{"compound": "NaAgAs", "space_group": "P63/mmc, No. 194", "method": "PET-MAD-S 1.6 (machine-learned potential)", "isotropic shear modulus μ (Hill approximation) [GPa]": 22.27, "VRH-averaged elastic modulus E [GPa]": 58.86, "C11 [GPa]": 118.7, "C12 [GPa]": 39.27, "C13 [GPa]": 47.72, "C33 [GPa]": 48.29}
{"compound": "MnNi2Zn", "space_group": "Pmmm, No. 47", "method": "optB88-vdW", "remark": "doubtful: it relaxed to a cell whose proportions differ from the given one's by over 8%", "magnetization M [μ_B/atom]": 1.09}
{"compound": "TaW2N3", "space_group": "P-62c, No. 190", "system": "under biaxial strain of +1.2% in the (0001) plane", "method": "PBE", "N(E) within ~0.4 eV of E_F [states/eV per atom]": 0.474, "E(ε) − E(0) [meV per atom]": 6.256, "mean in-plane stress (negative in compression) [GPa]": 8.118}
{"compound": "SnGeSi14", "space_group": "P-42m, No. 111", "system": "under biaxial strain of +1.6% in the (001) plane", "method": "PET-OMat-S (machine-learned potential)", "V/N [Å³ per atom]": 21.8}
{"compound": "KIn2CSb", "space_group": "P4mm, No. 99", "system": "under biaxial strain of +3% in the (001) plane", "method": "r²SCAN", "calculated bandgap [eV]": 0.00}
{"compound": "ZrSi3O8", "space_group": "C2, No. 5", "method": "PBEsol", "formation energy from the elements [eV per atom]": -2.86}
{"compound": "In2ClI", "space_group": "Amm2, No. 38", "system": "ε_biax = +3.6% in the (001) plane, all other strains zero", "method": "rVV10", "effective mass of electrons [m_e]": 0.30}
{"compound": "K2Sn2Si2O7", "space_group": "P-3m1, No. 164", "method": "SevenNet-0 (machine-learned potential)", "remark": "without LO-TO splitting", "maximum zone-center phonon frequency (no LO-TO splitting) [cm-1]": 941}
{"compound": "ZrSi3C4", "space_group": "R3m, No. 160", "method": "PBEsol", "formation energy from the elements [eV per atom]": -0.08}
{"compound": "cesium chloride", "space_group": "Pm-3m, No. 221", "system": "ε_biax = -4.5% in the (110) plane, all other strains zero", "method": "HSE06@PBE", "calculated bandgap [eV]": 6.24, "experiment": "unstrained CsCl (Pm-3m): band gap = 8.3 eV"}
{"compound": "HfNbAlC", "space_group": "P-3m1, No. 164", "method": "PET-MAD-S 1.6 (machine-learned potential)", "B_0 [GPa]": 151}
{"compound": "YBi2O4Cl", "space_group": "P4/mmm, No. 123", "system": "+0.75% uniaxial strain parallel to [001]", "method": "PBE", "remark": "without LO-TO splitting", "maximum zone-center phonon frequency (no LO-TO splitting) [cm-1]": 519}